DFT results

formula & symmetry & system & functional & remark & result \\
\hline
AlSb (110) on a trigonal GeO$_2$ (10$\bar{1}$1) substrate & - & - & r²SCAN+rVV10 & - & interface separation energy 1.05 J m⁻²; dipole-induced potential shift at the interface -0.32 eV \\
Ba2MgMoO6 & Fm-3m & N on O's site, in the growth that favours it most & r²SCAN with HSE06 band edges & further charges may be stable & ΔE$_f$(q = +3) with the Fermi energy at the VBM -1.54 eV; ΔE$_f$(q = +2) with the Fermi energy at the VBM -0.83 eV \\